Simulation summary

Compound, Case, Method, Remark, Result
bare Mo(110), "reaction MeSH → CH3S* + H* (by C-H scission; MeSH = methanethiol), 1.12 nm² cell", r2SCAN+rVV10, -, net Bader charge of the reacting C atom at the TS -0.29 e; net Bader charge of the reacting H atom at the TS -0.10 e
clean ruthenium (0001) surface, "reaction C4H10N* + H2O → BuNH2 + OH* at a full inhibitor layer of butylamine (bound by BuNH2 → C4H10N* + ½ H2; 2.5 per nm²), 1.57 nm² supercell", r2SCAN+rVV10, -, net Bader charge of the reacting C atom at the TS -0.32 e; net Bader charge of the reacting N atom at the TS -1.04 e; net Bader charge of the reacting O atom at the TS -1.17 e; net Bader charge of the reacting H atom at the TS 0.51 e
amorphous SiO2 surface with an OH density of 4.1 nm⁻², "reaction [C8H10O2Si]H* + RuO4 → [C8H10O2Si]ORuO2(OH)* at a full inhibitor layer of trimethoxy(phenyl)silane (bound by SiPh(OMe)3 + H* → SiC8H11O2* + CH4O; 2.1 per nm²), less one molecule per cell,, 1.45 nm² supercell", r2SCAN+rVV10, one patch of a glass that a learned potential made; the reference layer relaxed to a lower form; the slab has a lower form, net Bader charge of the reacting C atom at the TS 0.54 e; net Bader charge of the reacting H atom at the TS 0.38 e